DFT results

hexagonal SrMgAl4 (P6/mmm), uniaxial strain ε = -1% along [11-20] | GGA-PBEsol | density of states within about 0.2 eV of the Fermi level 0.506 states/eV per atom
tetragonal MgCaTe2 (P4/mmm) | BLYP | shear modulus (Hill average) 27.06 GPa | Young's modulus (Hill average) 66.71 GPa | elastic constant C11 73.51 GPa | elastic constant C12 27.39 GPa | elastic constant C13 22.82 GPa | elastic constant C33 81.07 GPa
In2Ga2AlAs5 (I-4m2) | r²SCAN | volume 24.9 Å³/atom
trigonal CsTaTeO6 (P312) | GGA-PBEsol | lowest optical phonon at the zone centre (negative if imaginary) 51.61 cm⁻¹ | mean electronic relative permittivity 3.429 | long-wavelength refractive index (mean over directions) 1.852 | birefringence (extraordinary less ordinary index) -0.342
Au2AgSn2 (P3m1), on the lattice of Pd2AgSn2 | r²SCAN (remark: doubtful) | resistivity times mean free path, ρλ (along c) 15.01 10⁻¹⁶ Ω m²
Cs2KCuF6 double perovskite, (111) in-plane biaxial strain of -1.6% | GGA-PBEsol | lowest optical phonon at the zone centre (negative if imaginary) 61.71 cm⁻¹
tetragonal LiRh2NiC (P4/mmm) | rev-vdW-DF2 | volume 12.0 Å³/atom
triclinic NbIO4F2 (P1) | r²SCAN+D3(BJ) | static dielectric constant 11.1
trigonal In3Al3Sb2As4 (P3m1), P = 3 GPa | r²SCAN+D4 | volume 26.3 Å³/atom
MoSi2-type Au2Al | PET-OMAD-S (machine-learned potential) | volume 16.1 Å³/atom
La6As2SbBi3 (C2/m) | GGA-PBEsol | lowest optical phonon at the zone centre (negative if imaginary) 44.47 cm⁻¹
tetragonal CaMgAgAlS4 (I-4) | r²SCAN | density 2.857 g/cm³ | mean distance to the nearest neighbour 2.384 Å | lattice constant a 5.936 Å | lattice constant c 10.81 Å | mean distance from Mg to its 4 nearest neighbours 2.437 Å | mean distance from Ca to its 4 nearest neighbours 2.699 Å
tetragonal CuZnHgBTe4 (I-4) | r²SCAN | formation energy -0.12 eV/atom
YScRuAg (P4mm) | PET-MAD-S 1.6 (machine-learned potential) | volume 19.9 Å³/atom
TiRhGe (P-62m) | r²SCAN-L | calculated band gap 0.00 eV
rhombohedral SrCu2Sn (R-3m) | SCAN | calculated band gap 0.00 eV